Crystal	Case	Theory	Remark	Energy relative to the mean of the two neighbouring charge states (positive if this form is never stable) [eV]
InGaZnO4 (amorphous, quench rate = 3 K/ps)	O vacancy holding one H (charge 0; as H on metal; the missing O was bonded to 1 In, 1 Ga and 1 Zn; nearest metals Ga at 2.0 Å, In at 2.0 Å, Zn at 2.1 Å, Zn at 2.8 Å and Ga at 3.0 Å)	HSE06 hybrid DFT	not checked against measurements; a learned potential made the glass; it may ionize in a larger cell	1.09